Simulation summary

compound; case; functional; remark; Et − Ev (+2/+1), a-Si₃N₄ [eV]; depth of the (+2/+1) defect level below the conduction band edge of amorphous Si₃N₄ [eV]
N vacancy in the near-interface region of Si₃N₄ on polar-face Al₀.₂₅Ga₀.₇₅N; 3.9 Å into the Al0.25Ga0.75N from interface 1, the metal face, (0001), of Al0.25Ga0.75N against Si3N4, at a site bonded to 4 Ga; HSE06; "one site in one model; a metastable level; this method missed its lab check"; -0.21; 4.65